## NpSe3 (space group Pm-3n, No. 223)
r2SCAN+rVV10 results
ΔHf: -1.20 eV atom⁻¹

## RbSrCl3 (space group R-3, No. 148)
hybrid DFT (HSE06) results
calculated band gap Eg: 6.64 eV

## ordered RuSb0.5P0.5 (space group Pmn2_1, No. 31)
DFT (r2SCAN) results
maximum local magnetic moment: 0.37 μ_B
net magnetization: 0.00 T
absolute value of the spin polarization at EF: 0.0 %

## Rb2CrBr2Cl2 (space group Cmce)
r2SCAN+rVV10 results
remark: the magnetic order is undecided
maximum local magnetic moment: 3.46 μ_B
net magnetization: 0.22 T
energy of the lowest non-ferromagnetic order relative to the ferromagnetic state: 0.0 meV per magnetic atom